Computed values

- the aqueous cleavage of the Si-N bond of Si(NHSiH3)F2-NHSiH3 (a cluster model of silicon nitride) by HF2⁻ with NH4⁺, 3 further explicit waters, etchant at 1 mol/L, its parts already together, associative path: LC-ωPBE-D3(BJ)/SMD//B3LYP-D4 (remark: this method missed its lab check) Gibbs energy of the third intermediate relative to the separated reactants (adduct, 25 °C) -27.3 kJ/mol, Gibbs energy of the fourth intermediate relative to the separated reactants (adduct, 25 °C) -28.5 kJ/mol, Gibbs energy of the fourth transition state relative to the separated reactants (Si-N breaks, 25 °C) -10.0 kJ/mol, Gibbs energy of the product complex relative to the separated reactants (25 °C) -34.3 kJ/mol
- MoO2I2* + H* -> MoO2I* + HI* on Mo (111): optB88-vdW//rev-vdW-DF2 (remark: the same calculation in rev-vdW-DF2 missed its lab check; a bond is so stretched that an adsorbate may be little more than its pieces; no saddle, and the path may rise further; the top lies below the separated reactants or products) energy of the proposed path's top above the separately adsorbed reactants 2.24 eV
- hydrogen-terminated germanium (111) with one Ge-H bond per top-layer atom, etch step (*Ge)SiH2Cl + HF(g) → *GeH + SiH2ClF(g) (HF breaking the last Si-Ge back bond), simulation box with 1.25 nm² in-plane area: HSE06-D3(BJ)//r2SCAN+rVV10 with a CCSD(T) cluster correction (remark: r2SCAN+rVV10 missed its lab check on barriers) activation barrier (from the adsorbed state) 1.81 eV, transition-state energy (relative to the separated reactants) 1.63 eV, reverse barrier (from the adsorbed products) 2.75 eV
- reaction Ni(tmeda)Cl2* → NiCl2* + tmeda* on Al/Ni-terminated NiAl(110) precovered with 6.1 Cl per nm², 1.64 nm² cell, tmeda: tetramethylethylenediamine: RPBE//rev-vdW-DF2 (remark: the barrier may be too high, as the path starts above the reactants' lowest state; the search may have missed a lower arrangement of the layer; the path may rise further; only an estimate, as no saddle converged; may be bound too weakly, as this method favours another spin) activation barrier from the adsorbed reactant 1.37 eV
- V_N near the SiO2/Al0.25Ga0.75N interface on the polar faces of Al0.25Ga0.75N, 5.8-Å depth in Al0.25Ga0.75N relative to interface 2, (000-1) (N-polar) Al0.25Ga0.75N face adjoining SiO2, bonded to 2 Al plus 2 Ga atoms: TASK (remark: one site in one model; includes a wider rearrangement of the stack; the same calculation in HSE06 missed its lab check) effective correlation energy U (charge +1) 2.74 eV, effective correlation energy U (charge 0) 0.21 eV
- an extra Co atom in amorphous ZrO2, charge +1, Fermi level at mid-gap, mean over cells' lowest sites: HSE06 on r2SCAN geometries (remark: not checked against measurements; a learned potential made the glass) solution energy (against a free Co atom) -3.59 eV
- amorphous In-Ga oxide (In:Ga = 1:5), Ga atom (bonded to 4 O; 3.39 Å from the defect) at an O vacancy holding one H (charge -1; as H on metal; the missing O was bonded to 1 In and 2 Ga; nearest metals In at 1.8 Å, Ga at 2.0 Å, Ga at 2.2 Å, Ga at 3.3 Å and Ga at 3.5 Å): LAK on r2SCAN geometries (remark: such values missed their lab check; a learned potential made the glass; metals trap two of the electrons, and in HSE06 such forms are almost never as stable as charge +1) quadrupole coupling C_Q of ⁷¹Ga 22.3 MHz
- the transition state of the gas-phase protolysis ZrCl4 + CH3CH(CH3)OH → Zr(CH3CH(CH3)O)Cl3 + HCl, singlet path: ωB97X-D3(BJ) H-Cl distance (forming bond) 1.42 Å, H-Cl Mayer bond order (forming bond) 0.69
- freestanding 2H-phase MoS2 monolayer with one S atom replaced by P under 2% in-plane biaxial tension: r2SCAN+rVV10 most stable charge with Fermi level in mid gap -1 e
- a-InGaZnO (In:Ga:Zn = 4:1:1), O atom (bonded to 4 In and 1 Zn; 3.24 Å from the defect) at an O vacancy holding one H (charge -1; as H on metal; the missing O was bonded to 4 In; nearest metals In at 1.9 Å, In at 1.9 Å, In at 2.2 Å, In at 2.7 Å and In at 3.9 Å): LAK on r2SCAN geometries (remark: such values missed their lab check; a learned potential made the glass; it may ionize in a larger cell; metals trap two of the electrons, and in HSE06 such forms are almost never as stable as charge +1) quadrupole coupling C_Q of ¹⁷O 1.19 MHz
- bare Al(111) surface, ordered monolayer of the thiol C6H6S (R-SH → RS* + ½ H2, R = phenyl), molecular coverage 3.63 nm⁻², 1 per periodic cell: rev-vdW-DF2 (remark: this kind of calculation missed its lab check; such changes were mostly too negative; a thicker slab binds a little more weakly) change in work function on coating -0.58 eV
- Q³ α-cristobalite SiO2(101) surface (4.9 SiOH nm⁻²), band of the twist of CH2 bonded to two C (mixed with the bend of CH bonded to two C and Ir; the lower in wavenumber of 2 such; one mode per cell) at the reacting site after the step O-H* + Ir(MeCp)(chd) → O-Ir(chd)* + MeCpH (chd = 1,3-cyclohexadiene), computational cell 1.6 nm² in area: r2SCAN+rVV10 (remark: the product may have lower forms) share of the named motion in the band 76 %